With r2SCAN, we obtain for B on the Si site at the (011) twin boundary in MnP-type NiSi (substituting for Si 0.9 Å from the boundary plane, one solute atom per 0.66 nm²) (remark: not checked against measurements) a bulk-to-segregation-site energy difference for the solute, substitutional in bulk NiSi as reference (negative = exothermic segregation) of 0.02 eV.